Calculated properties

[rev-vdW-DF2] dehydrogenation of Hacac* to acac* and H* over Mo(321), Hacac: acetylacetone (enol), acac: acetylacetonate (remark: this method missed its lab check): activation barrier from the adsorbed reactant = 0.49 eV, energy of the transition state relative to the gas-phase reactant = -2.40 eV
[RPBE//rev-vdW-DF2] CCHCHCHCCHC(ads) → CCHCCHCHCC(ads) + H(ads) on the Ru(10-11) surface: activation barrier from the adsorbed reactant = 0.98 eV
[rev-vdW-DF2] the reaction CH3CO* → CH3* + CO* on Rh(211) (remark: this method missed its lab check): activation barrier from the adsorbed reactant = 0.79 eV
[r2SCAN+rVV10//rev-vdW-DF2] TiSi2(111) surface reaction TiI4* → TiI3* + I* (C54 structure, Si-terminated slab, 17.6 at./nm² of preadsorbed Ti), 1.36 nm² cell (remark: the same calculation in rev-vdW-DF2 missed its lab check on clean surfaces' barriers; an adsorbed state may be short-lived; it may split as it lands): activation barrier from the adsorbed reactant = 0.15 eV